rhombohedral perovskite BiAlO$_3$, Al-site Zn (Zn$_{Al}$), 1/8 substitution; GGA-PBE; total spin moment m$_s$ of the cell: 0.975 μ_B; highest spin magnetic moment among all atomic sites: 0.091 μ_B
3R delafossite YCuO$_2$, Cu-site Pb (Pb$_{Cu}$), 1/7 substitution; LAK; total spin moment m$_s$ of the cell: 1 μ_B; highest spin magnetic moment among all atomic sites: 0.436 μ_B
otavite (cadmium carbonate), C-site B (B$_{C}$), 25% B substitution; mBJ (remark: doubtful); total spin moment m$_s$ of the cell: 0.997 μ_B
AgHF$_2$ (silver bifluoride) in R$\bar{3}$m, No. 166, neutral F vacancy (V$_{F}$), cell size N$_{atoms}$ = 52; HSE; total spin moment m$_s$ of the cell: 1 μ_B; highest spin magnetic moment among all atomic sites: 0.132 μ_B
Zn$_5$S$_3$Se$_2$ in I$\bar{4}$m2, No. 119, Zn-site Ga (Ga$_{Zn}$) (next to 4 S), 1/25 substitution; r2SCAN+D3(BJ)-ATM (remark: doubtful: the moment doesn't fit the electron count, so bands are partly filled on this k-mesh); total spin moment m$_s$ of the cell: 0.750 μ_B; highest spin magnetic moment among all atomic sites: 0.175 μ_B
KLiTe in P4/nmm, No. 129, Li-site Pb (Pb$_{Li}$), 1-in-8 doping, with +1.5% equibiaxial strain parallel to (001); r2SCAN+D3(BJ); total spin moment m$_s$ of the cell: 1 μ_B; highest spin magnetic moment among all atomic sites: 0.228 μ_B
KNaTiO3 in C2/c, neutral Na vacancy, 36-atom cell; LDA; total spin moment m$_s$ of the cell: 1 μ_B; highest spin magnetic moment among all atomic sites: 0.151 μ_B
TaMo$_3$S$_5$Se$_3$ in P3m1, No. 156, Mo-site In (In$_{Mo}$) (next to 6 S), 11.1% In substitution; rev-vdW-DF2 (remark: doubtful: differences from other cells or methods may come from unequal k-meshes, smearings or other settings); total spin moment m$_s$ of the cell: 0.261 μ_B